Compound	Symmetry	Case	Functional	Remark	Result
Au2Pd5Zn2	C2/m, no. 12	(100) surface plane, 11.2 Å slab	WC	doubtful: it includes the strain energy of another functional's geometry	surface energy 1.6 J/m²
cubic magnesium hexafluorozirconate	-	vanadium incorporated on the zirconium sublattice, sublattice concentration 1/4	mBEEF	doubtful: it includes the strain energy of another functional's geometry	substitution energy 5.3 eV
FeB-type lanthanum monosilicide	-	(001) surface plane, 12.0 Å slab	DFT (r2SCAN)	-	surface energy 1.1 J/m²
Cl5Cs2Tl	I4mm, no. 107	-	DFT (PBEsol)	without LO-TO splitting	highest zone-center phonon 275 cm⁻¹
Ga2Al3As3Sb2	Imm2	(100) surface, 8.3 Å film	r2SCAN+SOC	doubtful: it includes the strain energy of another functional's geometry	surface energy 0.7 J/m²
GeSi2Ti2V	Cmmm, no. 65	neutral missing silicon atom (Va_Si), 36 atoms per supercell, pure elements as reference	r2SCAN+D3(BJ)-ATM+SOC	doubtful: it includes the strain energy of another functional's geometry	formation energy 2.1 eV
BrSbSr2	I41/amd, no. 141	-	HISS+SOC	-	calculated smallest direct gap 1.838 eV
CsI4	P21/c, no. 14	(001) surface plane, 10.2 Å slab	DFT (r2SCAN)	-	ionization energy 5.7 eV
NbS8Ta2W	P-6m2, no. 187	-	DFT (r2SCAN)	-	density of states within about 0.4 eV of the Fermi level 0.483 states/eV per atom
Cu3NiO14V4	P1, no. 1	-	MACE-MPA-0 (machine-learned potential)	-	transverse speed of sound in a polycrystal 2.636 km/s; elastic Debye temperature 362.9 K
AgF6Na2Tl	R3, no. 146	neutral thallium antisite on the silver site (Tl_Ag), supercell size: 40 atoms	DFT (PBEsol)	-	calculated gap between filled and empty levels 1.274 eV
Ca5MgSe6	P-62m, no. 189	-	MS1	-	formation energy -1.9 eV per atom